We ran DFT-PBEsol on Sn₃Fe₂Si in I4mm, no. 107 and found that its mixing enthalpy with respect to P4/mmm FeSi₂ and P4/mmm FeSn₂ is 86.85 meV/atom and its ν_VRH is 0.331.
We ran DFT-PBEsol on MgCaC₃ in Pmn2₁, no. 31 and found that its K_0 is 75 GPa.